First-principles data

Na3H2At (I4/mmm), -1% biaxial strain in the (001) plane; DFT (PBEsol); energy relative to the unstrained cell 0.799 meV/atom; mean in-plane stress, positive in tension -0.581 GPa
Mg2Zn2CdS5 (Cm); PET-OMAD-S+D3(BJ) (machine-learned potential); shear modulus (Hill average) 21.38 GPa; Young's modulus (Hill average) 58.06 GPa; highest zone-centre vibration of the computed cell 377.7 cm⁻¹; energy of mixing from Mg2Zn3S5 and Mg2Cd3S5 in the Imm2 structure 2.994 meV/atom; Poisson's ratio (Hill average) 0.358; longitudinal speed of sound in a polycrystal 5.189 km/s